Task: estimate the r²SCAN result for AgIrO6Pd2 (space group R3).
Answer: average volume per atom 11.8 Å^3/atom

Task: estimate the vdW-DF2 result for a film with its surfaces parallel to the (110) planes of CaCoH6Li (roughly 9 angstroms thick).
Answer: electron affinity χ 3.18 eV

Task: estimate the HSEsol result for the (11-20) surface plane of CdCl6SbTl (space group P312) (13.7 Å thick film).
Answer: calculated energy gap 4.09 eV

Q: What does optPBE-vdW give for an In_{Al} center in Al2Mg3Pt3 (space group P63/mcm) (1 in every 8 substituted)?
A: The density of electronic states g(E) within roughly 0.4 eV on either side of the Fermi level is 0.366 states/eV per atom.

Task: estimate the r²SCAN result for a P_{Cu} center in AsCu3S4 (space group P-43m) (1 in every 12 substituted).
Answer: energy of substitution 1.26 eV

Task: estimate the HSEsol result for the (110) surface plane of Al3CoIrRh (space group P4mm) (4.2 Å thick film) (remark: doubtful).
Answer: density of electronic states g(E) within roughly 0.2 eV on either side of the Fermi level 0.385 states/eV per atom

Q: What does GGA-PBEsol give for a Va_{Zn}^0 center (next to 12 Zn) in AlZn7 (space group C2/m) (32-atom supercell, Al-rich conditions) (remark: doubtful)?
A: The energy of formation is 0.42 eV.

Task: estimate the GGA-PBEsol result for a Va_{Zn}^0 center (site 1 of 2) in MgO8Si2Zn3 (space group C2) (cell size N_atoms = 28).
Answer: total magnetic moment per cell 2 Bohr magnetons and max. atomic spin moment m_s 0.207 Bohr magnetons

Task: estimate the HSE result for the (001) surface plane of Fe2Ni6Pd (space group C2/m) (14.3 Å thick film) (remark: doubtful: it includes the strain energy of another functional's geometry).
Answer: surface energy 2.26 J m-2

Task: estimate the r2SCAN+rVV10 result for a C_{O} center in anti-ThCr2Si2-type BiLa2O2 (1 in every 10 substituted).
Answer: energy of substitution 8.89 eV

Q: What does GGA-PBEsol give for a Li_{i}^0 center in H4Na2Ni (space group I4/mmm) (cell size N_atoms = 35)?
A: The density of electronic states g(E) within roughly 0.4 eV on either side of the Fermi level is 0.165 states/eV per atom.

Q: What does r²SCAN give for a H_{i}^0 center in Cu2Si (space group P-62m) (cell size N_atoms = 27)?
A: The density of electronic states g(E) within roughly 0.4 eV on either side of the Fermi level is 0.247 states/eV per atom.

Task: estimate the HISS result for the (101) surface of Fe3Pt2Ni (space group P4/mmm) (10.3 Å film).
Answer: magnetization M 1.92 μB per atom

Task: estimate the r²SCAN result for the (100) surface plane of Ga2Ni5Si (space group I4/mmm) (5.4 Å thick film).
Answer: surface energy 1.76 J m-2

Task: estimate the rVV10 result for a two-dimensional crystal of Se2V (space group R3m) (thickness of 3 layers).
Answer: density of electronic states g(E) within roughly 0.2 eV on either side of the Fermi level 0.307 states/eV per atom, spin polarisation near the Fermi level -68.01 % and max. atomic spin moment m_s 0.961 Bohr magnetons

Q: What does PET-MAD-S 1.6 (machine-learned potential) give for Mg3NZn (space group Pm-3m)?
A: The Hill shear modulus is 50.70 GPa, the E_Hill is 124.3 GPa, the stiffness matrix element C11 is 128.5 GPa, the stiffness matrix element C12 is 49.29 GPa, the stiffness matrix element C44 is 59.80 GPa and the maximum phonon frequency at Γ (simulation cell) is 500.4 1/cm.

Q: What does GGA-PBEsol give for Li2N2U (space group P-3m1)?
A: The enthalpy of formation is -0.94 eV/atom.

Task: estimate the HSE06+D3(BJ) result for a two-dimensional crystal of Sb2Te5 (space group C2/m) (1L).
Answer: calculated energy gap 1.33 eV

Task: estimate the r²SCAN result for Ti2Pt9Zn (space group P4/mmm).
Answer: density of electronic states g(E) within roughly 0.4 eV on either side of the Fermi level 0.498 states/eV per atom

Q: What does r²SCAN give for an Al_{Ge} center (site 8 of 11) in Ge11Si2Sn3 (space group P3m1) (1 in every 33 substituted)?
A: The unit-cell parameter a is 4.090 Å, the c is 27.12 Å, the average distance from the dopant site to its 4 nearest neighbors is 2.481 Å and the relative change in mean atomic volume is -0.307 %.

Task: estimate the r2SCAN+D3(BJ) result for a Va_{Se}^0 center (site 1 of 2) in SSe2TeW2 (space group P3m1) (24-atom simulation cell, with respect to the elemental phases).
Answer: energy of formation 3.20 eV

Q: What does r2SCAN+SOC give for the (11-20) surface plane of CuPY (space group P-6m2) (7.8 Å thick film)?
A: The surface energy is 1.60 J m-2.

Q: What does r²SCAN give for GeRuZr (space group Pnma)?
A: The unit-cell parameter a is 6.528 Å, the lattice constant b is 4.169 Å, the c is 7.412 Å, the ρ_calc is 8.722 g/cm³, the average distance from each atom to its closest neighbor is 2.609 Å and the average nearest-neighbor distance around Ru (CN = 4) is 2.505 Å.

Q: What does MS1 give for a neutral Te vacancy (site 1 of 3) in MgCd3SeTe3 (space group Pmm2) (32-atom cell, from the pure elements) (remark: doubtful: it includes the strain energy of another functional's geometry)?
A: The energy of formation is 2.66 eV.